First-principles data

| formula | space group | method | result |
|---|---|---|---|
| rhombohedral Rb3Fr5F8 | R-3m | r2SCAN | average QTAIM atomic volume of Fr 39.2 Å³; average QTAIM atomic volume of Rb 27.6 Å³; average QTAIM atomic volume of F 18.4 Å³ |
| tetragonal CaSrSi | P4/nmm | r2SCAN | average QTAIM atomic volume of Sr 23.8 Å³; average QTAIM atomic volume of Ca 17.5 Å³; average QTAIM atomic volume of Si 59.5 Å³ |